First-principles data

r2SCAN+rVV10 predicts that Pd1 Te2 Y3 in C2/m, #12 has an interband ε2 averaged over 800–2500 nm of 19.
r2SCAN+rVV10 predicts that Ca2 Si2 Sr1 Zn2 in R-3m, #166 has an interband ε2 averaged over 800–2500 nm of 19.